Formula; Symmetry; Case; Functional; Remark; Result
Co1 P2 Zr1; P4/nmm; +2% axial strain in the [001] direction; DFT (LDA); -; D(E) averaged from about 0.2 eV below to about 0.2 eV above EF 0.615 states/eV per atom
Co1 Rh1; Cmcm; -; DFT-PBEsol; not the ground state; "Poisson's ratio (Hill) 0.307; isotropic aggregate VP 5.792 km s⁻¹; polycrystalline shear wave velocity 3.059 km s⁻¹; elastic-constant Debye temperature TD 442.6 K"
Co1 Fe2 Pt1; Pmmm; using the Fe2PtPd cell parameters; PW91; -; net magnetic moment μ 1.9 μ_B/atom
Ge1 Sb2 Se2 Te2; R3m; -; rev-vdW-DF2; -; mean atomic volume 28 Å³/atom
Na2 O4 Pb1 Sn1; P-6m2; -; DFT-PBE; -; D(E) averaged from about 0.2 eV below to about 0.2 eV above EF 0.087 states/eV per atom
Cu1 Ru1 Ta1 Ti1; F-43m; -; MACE-MPA-0 (machine-learned potential); -; formation energy from the elements -0.2 eV per atom
Au6 S5 Tl4; P31m; -; PET-OMat-S (machine-learned potential); -; mean atomic volume 29 Å³/atom
FePI; Pmn21; -; revPBE; -; frequency of the lowest Γ-point optical mode (negative values denote imaginary frequencies) 98.65 cm-1
TiW3; P2/m; +1.5% uniaxial strain along [001]; DFT (LDA); -; "longest Ti–neighbour distance in the first coordination sphere 2.719 angstrom; average transverse strain -0.511 %"
Cr1 Mo1 N2; Cc; -; SevenNet-l3i5 (machine-learned potential); -; bulk elastic modulus 312 GPa
Ba2 O6 Sn1 Ti1; Pmm2; -; HSEsol; -; calculated energy band gap 3.6 eV
Al1 Ga4 In2 Sc1 Se12; P1; -; DFT (r2SCAN); -; calculated min. direct gap 1.067 eV